| Compound | Space group | Case | Theory | Result |
|---|---|---|---|---|
| Ag4AlSnSb2 | P-4m2 | - | HSEsol | D(E) averaged from about 0.2 eV below to about 0.2 eV above EF 0.242 states/eV per atom |
| FeMg6Ge2 | P-62m | under biaxial strain of -3% in the (11-20) plane | BEEF-vdW | D(E) averaged from about 0.2 eV below to about 0.2 eV above EF 0.367 states/eV per atom; electron spin polarization in an energy window around EF -10.85 %; largest on-site spin moment 2.020 μB |
| PtVGeSi | P4mm | in the PtNiGeSi lattice | TM | D(E) averaged from about 0.2 eV below to about 0.2 eV above EF 0.668 states/eV per atom; average Fermi velocity 2.944 10⁵ m/s |
| TiCrAl6 | P4/mmm | - | r²SCAN | D(E) averaged from about 0.2 eV below to about 0.2 eV above EF 0.353 states/eV per atom; electron spin polarization in an energy window around EF -26.61 %; largest on-site spin moment 2.802 μB |
| Au2CuSn | P4/mmm | - | rev-vdW-DF2 | D(E) averaged from about 0.2 eV below to about 0.2 eV above EF 0.337 states/eV per atom; average Fermi velocity 9.696 10⁵ m/s |
| Ta6WSi | Pm-3 | - | rev-vdW-DF2 | D(E) averaged from about 0.2 eV below to about 0.2 eV above EF 0.787 states/eV per atom |
| Sr4CuAg3Zn2 | Cm | +2% biaxial strain in the (001) plane, other dimensions held | r²SCAN | D(E) averaged from about 0.2 eV below to about 0.2 eV above EF 0.482 states/eV per atom; strain-induced change in total energy 5.437 meV/atom; average of the two in-plane principal stresses (tension taken as positive) 1.513 GPa |
| Y2ZrCu6 | P6/mmm | - | LDA | D(E) averaged from about 0.2 eV below to about 0.2 eV above EF 0.697 states/eV per atom |